- monoclinic SnGe7Se8 (Cm, No. 8): GLLB-SC hole mass (harmonic mean over directions) 1.251 m_e
- orthorhombic indium aluminum nitride (In2AlN3) (Imm2, No. 44): LAK (remark: doubtful) hole mass (harmonic mean over directions) 0.376 m_e
- BaCaTi2O6 (Cmcm): PBE (remark: doubtful) hole mass (harmonic mean over directions) 2.090 m_e
- Ruddlesden–Popper Ba3Zr2O7: PBEsol hole mass (harmonic mean over directions) 1.348 m_e
- GeC7 (P-43m), +0.5% biaxial strain in the (001) plane: GFN1-xTB (tight binding) hole mass (harmonic mean over directions) 0.464 m_e, energy relative to the unstrained cell 0.850 meV/atom, mean in-plane stress, positive in tension 3.798 GPa
- cubic magnesium cadmium oxide (Mg3CdO4) (Pm-3m, No. 221), (111) in-plane biaxial strain of -1.5%, no out-of-plane cell relaxation: r2SCAN (remark: doubtful) hole mass (harmonic mean over directions) 0.714 m_e
- orthorhombic cerium zirconium oxide (CeZr3O8) (Amm2, No. 38): rev-vdW-DF2 hole mass (harmonic mean over directions) 1.964 m_e
- monoclinic Ga2B3N3P2 (Cm, No. 8), under 5 GPa: GLLB-SC hole mass (harmonic mean over directions) 0.395 m_e
- orthorhombic SnGeSi2O8 (Cmm2, No. 35): PBEsol hole mass (harmonic mean over directions) 1.385 m_e, shear modulus (Hill average) 146.4 GPa, Young's modulus (Hill average) 366.5 GPa
- W4S3Se5 (P3m1), +2.25% uniaxial strain along [0001], other dimensions held: r2SCAN+D3(BJ) hole mass (harmonic mean over directions) 0.894 m_e, energy relative to the unstrained cell 1.313 meV/atom, uniaxial stress, positive in tension 0.996 GPa
- CaHf2O5 (Cmcm), +1.5% biaxial strain in the (001) plane, other dimensions held: r2SCAN (remark: doubtful) hole mass (harmonic mean over directions) 1.557 m_e
- 4H-GeC, biaxially strained by -1% in the (0001) plane: r2SCAN hole mass (harmonic mean over directions) 0.438 m_e, energy relative to the unstrained cell 3.987 meV/atom, mean in-plane stress, positive in tension -5.295 GPa
- monoclinic GeSi2 (Cm, No. 8), +0.8% uniaxial deformation along [010]: GFN1-xTB (tight binding) (remark: doubtful: the gap is so narrow that the bands may be inverted) hole mass (harmonic mean over directions) 0.379 m_e
- MgGeO3 (R32), +1.6% biaxial strain in the (11-20) plane: r2SCAN (remark: doubtful) hole mass (harmonic mean over directions) 2.460 m_e
- Cs2PbSnCl6 (P4/m), -3% uniaxial strain along [110]: PBE hole mass (harmonic mean over directions) 0.231 m_e, energy relative to the unstrained cell 3.445 meV/atom, uniaxial stress, positive in tension -1.010 GPa
- trigonal intermetallic BaSrMg4Bi4 (P-3m1, No. 164): PBEsol hole mass (harmonic mean over directions) 0.081 m_e
- orthorhombic GeSiO4 (Cmmm, No. 65), +1% uniaxial deformation along [100]: GLLB-SC hole mass (harmonic mean over directions) 1.234 m_e
- orthorhombic scandium aluminum nitride (ScAlN2) (Pna2_1, No. 33), biaxially strained by -0.75% in the (100) plane: PBEsol (remark: doubtful) hole mass (harmonic mean over directions) 0.762 m_e
- LiNCO (R3m): GLLB-SC hole mass (harmonic mean over directions) 1.858 m_e
- trigonal barium magnesium fluoride (Ba2MgF6) (P-3m1, No. 164): AM05 hole mass (harmonic mean over directions) 6.872 m_e
- monoclinic copper indium tungsten oxide (CuInW2O8) (P2, No. 3), +1% uniaxial deformation along [001]: r2SCAN (remark: doubtful) hole mass (harmonic mean over directions) 2.779 m_e
- MgHgTe2 (P3m1): PBE (remark: doubtful: the gap is so narrow that the bands may be inverted) hole mass (harmonic mean over directions) 0.105 m_e
- Sn2Ge2SeTe3, 2D form, isotropic in-plane strain of +0.8%: LDA hole mass (harmonic mean over directions) 0.126 m_e, energy relative to the unstrained cell 1.079 meV/atom, mean in-plane stress, positive in tension 0.904 N/m
- spinel Y2CdS4, biaxially strained by -0.5% in the (001) plane: r2SCAN+D3(BJ) hole mass (harmonic mean over directions) 0.566 m_e